P4/nmm HfSiS(001) on Fm-3m HfO2(110) | r2SCAN+rVV10 (remark: this method failed a lab check: work of separation) | ideal work of separation (W_sep) 0.87 J m-2
AlxGa1−xSb (x = 0.125)/GaSb heterojunction, coherently strained to (110)-oriented InAs | HSE06 + spin-orbit coupling | conduction band step from Al0.125Ga0.875Sb to GaSb -0.068 eV | valence band step from GaSb to Al0.125Ga0.875Sb -0.054 eV | calculated bandgap of Al0.125Ga0.875Sb 0.741 eV | calculated bandgap of GaSb 0.619 eV
GaAs/InxGa1−xAs (x = 0.3125) heterojunction, coherently strained to (110)-oriented GaAs | HSE06 + spin-orbit coupling | conduction band step from GaAs to In0.3125Ga0.6875As -0.231 eV | valence band step from In0.3125Ga0.6875As to GaAs -0.173 eV | calculated bandgap of GaAs 1.304 eV | calculated bandgap of In0.3125Ga0.6875As 0.901 eV
Hf on Cd2SeTe (110) | r²SCAN | γ_int -0.02 J m-2
Sc3Si5 on N-terminated diamond (110) | r²SCAN | γ_int 5.22 J m-2
Ca3Sr on amorphous HfO2 | r²SCAN (remark: a learned potential made the glass; this method failed a lab check: effective work function on HfO₂) | effective work function 3.291 eV
Si0.7La0.3O1.85/4H-SiC interface | dielectric-dependent PBE0 (remark: a learned potential made the glass) | calculated insulator band gap 7.902 eV
MgO/GaAs interface | r²SCAN (remark: a learned potential made the glass; this method failed its lab check) | density ρ of the insulating film 2.906 g/cm³ | optical dielectric constant of the insulator 2.899
PbTa on amorphous HfO2 | r²SCAN (remark: a learned potential made the glass; this method failed a lab check: effective work function on HfO₂) | effective work function 4.342 eV
Sb_(Ge,Si) at the NiSi0.5Ge0.5(010)/Si0.5Ge0.5(001) interface, 1.62×10¹⁴ cm⁻² | HSE06 (remark: an idealized interface; the same calculation in r2SCAN failed its lab check) | energy at the Ge site in bulk Si0.5Ge0.5 relative to the main interface site 0.94 eV | site energy for Ge-site substitution in the third atomic plane of Si0.5Ge0.5 (referenced to the main interfacial site) 0.28 eV | relative energy (Si site in the 2nd atomic layer of Si0.5Ge0.5 vs. main interface site) 0.11 eV | total energy with the impurity replacing Ge in the first atomic layer of Si0.5Ge0.5 minus that with it at the main interface site 0.00 eV | energy at the Ge site in bulk NiSi0.5Ge0.5 relative to the main interface site 0.50 eV
CdSe/Hg0.125Zn0.625Cd0.25S0.1875Te0.8125 heterojunction, coherently strained to (001)-oriented GaSb | HSE06 + spin-orbit coupling | conduction band step from CdSe to Hg0.125Zn0.625Cd0.25S0.1875Te0.8125 0.660 eV | valence band step from Hg0.125Zn0.625Cd0.25S0.1875Te0.8125 to CdSe -0.727 eV | calculated bandgap of CdSe 1.388 eV | calculated bandgap of Hg0.125Zn0.625Cd0.25S0.1875Te0.8125 1.321 eV
Sb2Te2Se (0001)/As2Te3 (001) | r2SCAN+rVV10 | ideal work of separation (W_sep) 0.30 J m-2 | d_min (film–substrate) 3.40 angstrom | dipole-induced potential shift at the interface -0.18 eV